## Fe6MnGe [No. 187], neutral oxygen at an interstitial site (O_i), vs. pure elements, 24 atoms/cell
DFT-HSE06 results
remark: doubtful: it includes the strain energy of another functional's geometry
ΔE_f: -0.59 eV

## MnCl4 [No. 13], neutral native chlorine interstitial (Cl_i), 30-atom cell, Cl-rich growth conditions
mBEEF results
remark: doubtful: it includes the strain energy of another functional's geometry
ΔE_f: 1.16 eV

## BaCaN4 [C2], neutral Ca-on-Ba antisite, 24-atom cell, from the pure elements
PET-MAD-S 1.6 (machine-learned potential) results
ΔE_f: 0.27 eV

## ZrP2O6F2 [No. 147], neutral fluorine vacancy (V_F), vs. pure elements, 33 atoms/cell
rev-vdW-DF2 results
ΔE_f: 5.19 eV

## La2Sc2Bi2P [I4/mmm], neutral La vacancy, 35-atom cell, from the pure elements
PET-OMat-S (machine-learned potential) results
ΔE_f: 1.83 eV

## Pb6SSe4Te [P1], neutral Te-on-Se antisite (site 4 of 4), 36-atom cell, from the pure elements
DFT-r2SCAN results
ΔE_f: 0.46 eV

## LaPdAuAg [R3m], neutral Pd vacancy, 32-atom cell, from the pure elements
DFT-PBEsol results
ΔE_f: 0.82 eV

## ZrHf3S2Se6 [No. 8], neutral sulfur vacancy (V_S) (next to 2 Hf and 1 Zr), vs. pure elements, 36 atoms/cell
r2SCAN+D3(BJ) results
ΔE_f: 4.11 eV

## TiSnSSe3, neutral Se vacancy (site 5 of 6) in a sheet, 36-atom cell, from the pure elements
DFT (LDA) results
remark: doubtful: it includes the strain energy of another functional's geometry
ΔE_f: 0.35 eV

## Al3PtCa2 [No. 194], neutral aluminum vacancy (V_Al), vs. pure elements, 36 atoms/cell
MS-PBEl results
remark: doubtful: it includes the strain energy of another functional's geometry
ΔE_f: 1.73 eV

## RuGaF6 [R-3], neutral Cu interstitial, 32-atom cell, from the pure elements
DFT-r2SCAN results
ΔE_f: 2.15 eV

## Pt3TiS8 [No. 164], neutral titanium vacancy (V_Ti), vs. pure elements, 48 atoms/cell
rVV10 results
ΔE_f: 6.72 eV

## ordered Hg0.5Zn0.5Se [No. 115], neutral selenium vacancy (V_Se), vs. pure elements, 32 atoms/cell
DFT-PBEsol results
ΔE_f: 1.79 eV

## V2OF4 [P-1], neutral F vacancy (3-fold site), 28-atom cell, from the pure elements
DFT-PBEsol results
remark: doubtful: it relaxed to a cell whose proportions differ from the given one's by over 8%
ΔE_f: 5.63 eV

## WTa2CN2 [No. 156], neutral tantalum-on-tungsten antisite (Ta_W), vs. pure elements, 24 atoms/cell
DFT-HSE06 results
remark: doubtful: it includes the strain energy of another functional's geometry
ΔE_f: -0.98 eV

## In5RhYb [No. 123], neutral carbon at an interstitial site (C_i), vs. pure elements, 28 atoms/cell
DFT-HSE06 results
remark: doubtful: it includes the strain energy of another functional's geometry
ΔE_f: 2.58 eV